DFT results

According to r2SCAN with spin–orbit coupling, holes in Be2 S1 Te1 (I-42d) has a Seebeck coefficient at 900 K (doping 1e+18 per cm³) of 698 μV/K, a Seebeck coefficient at 900 K (doping 1e+19 per cm³) of 501 μV/K, a Seebeck coefficient at 900 K (doping 1e+20 per cm³) of 311 μV/K and a Seebeck coefficient at 900 K (doping 1e+21 per cm³) of 151 μV/K.
According to HSE06 with spin–orbit coupling, electrons in Al3 Ge2 O14 Sb1 Sr3 (P321) has a Seebeck coefficient at 900 K (doping 1e+18 per cm³) of -529 μV/K, a Seebeck coefficient at 900 K (doping 1e+19 per cm³) of -333 μV/K and a Seebeck coefficient at 900 K (doping 1e+20 per cm³) of -152 μV/K.